{"formula": "Ti3NbGa2", "sg": "No. 164", "xc": "r²SCAN", "field gradient Vzz (Nb) [×10²¹ V/m²]": 3.98, "field gradient's asymmetry (Nb)": 0.14, "quadrupole coupling size (Nb) [MHz]": 30.8, "highest NQR line (Nb) [MHz]": 5.13, "field gradient Vzz (Ga) [×10²¹ V/m²]": 2.05, "field gradient's asymmetry (Ga)": 0.02}